Calculated properties

Calculations on Cd3ZnS3Te (space group Pm, no. 6) (+1% biaxial strain in the (010) plane) with Stillinger-Weber (force field) yield a V/N of 26.0 A^3/atom.
Calculations on CsRb2Ir3O6 (space group Cm, no. 8) with DFT-HSE06 yield a V/N of 14.3 A^3/atom.